First-principles data

With PBE, we obtain for a (111) slab of Pd (13.4 Å thin film) a surface formation energy of 1.33 J m-2. Experiment gives Pd (fcc, Fm-3m) a mean surface energy of 2.1 J/m².
Calculations on an oxygen dopant on a phosphorus site (O_P) (site 1 of 2) in BP [P3m1, trigonal] (1/18 substitution) with LDA (remark: doubtful: it includes the strain energy of another functional's geometry) yield a ΔE_sub of -0.47 eV.
With HSE06@PBE, we obtain for a (100) slab of In₂O₃ [C2/m, monoclinic] (11.6 Å thin film) a calculated minimum vertical band gap of 2.077 eV. Experiment gives bulk In2O3 (cubic, Ia-3) a band gap of 2.8 eV.
With PBE, we obtain for a neutral vanadium antisite on the tungsten site in WVS₄ [P-6m2, hexagonal] (24-atom supercell) an average DOS within approximately ±0.4 eV of the Fermi level of 0.375 states/eV per atom, a spin polarization around the Fermi energy of -19.75 %, a net magnetic moment of the simulation cell (spin only) of 3.424 μ_B and a largest local magnetic moment (spin contribution) of 1.008 μ_B.
With PBE, we obtain for a (001) slab of scheelite-type BaWO₄ [I4₁/a, tetragonal] (12.9 Å thin film) an IP of 6.92 eV.
With PBEsol, we obtain for Ti substituting for Hf in HfNbAlC [P-3m1] (1 in 8) an average DOS within approximately ±0.4 eV of the Fermi level of 0.345 states/eV per atom.
Calculations on ordered Si₀.₅Ge₀.₂₅Sn₀.₂₅ [P3m1, trigonal] with r2SCAN yield an a-axis length of 4.070 Å and a cell parameter along the c axis of 6.749 Å.
Calculations on a neutral Au interstitial in AuIn2 [Fm-3m] (24-atom cell, In-rich) with MACE-MPA-0 (machine-learned potential) yield an E_f of 1.26 eV.